Calculated properties

[BEEF-vdW] Pt4Sn7Zn in P-43m, No. 215, interstitial hydrogen (H_i) (remark: in a cell of 12 atoms): interstitial hydrogen binding energy = -0.69 eV, partial atomic volume of a single added H atom = 9.1 Å³
[r2SCAN] Cr6InTe8 in P-3m1, No. 164, interstitial hydrogen (H_i): interstitial hydrogen binding energy = -1.01 eV, partial atomic volume of a single added H atom = 7.9 Å³, change in total magnetic moment of the cell on adding one H atom = -0.85 μ_B
[revTPSS] C7Sc2Ti6 in C2/m, No. 12, interstitial hydrogen (H_i) (remark: in a cell of 30 atoms): interstitial hydrogen binding energy = 1.42 eV, partial atomic volume of a single added H atom = -0.3 Å³
[r2SCAN] Ni9RuCu2 in P-3m1, interstitial H: interstitial hydrogen binding energy = -0.03 eV, partial atomic volume of a single added H atom = 2.0 Å³, change in total magnetic moment of the cell on adding one H atom = -0.60 μ_B, decrease in total magnetic moment on adding one H atom = 0.60 μ_B
[r2SCAN] Be3SiW2 in R-3m, No. 166, interstitial hydrogen (H_i): interstitial hydrogen binding energy = -1.43 eV, partial atomic volume of a single added H atom = 3.0 Å³, change in total magnetic moment of the cell on adding one H atom = 0.00 μ_B
[r2SCAN] HfN3Ti2 in C2/m, No. 12, interstitial hydrogen (H_i): interstitial hydrogen binding energy = -1.97 eV, partial atomic volume of a single added H atom = 3.3 Å³, change in total magnetic moment of the cell on adding one H atom = 0.00 μ_B
[r2SCAN+rVV10] GaIr3Mo3 in P63/m, No. 176, interstitial hydrogen (H_i): interstitial hydrogen binding energy = -0.46 eV, partial atomic volume of a single added H atom = 2.5 Å³, change in total magnetic moment of the cell on adding one H atom = 0.00 μ_B
[revTPSS] C5Ta4V in I4/m, No. 87, interstitial hydrogen (H_i) (remark: in a cell of 20 atoms): interstitial hydrogen binding energy = -1.66 eV, partial atomic volume of a single added H atom = 3.8 Å³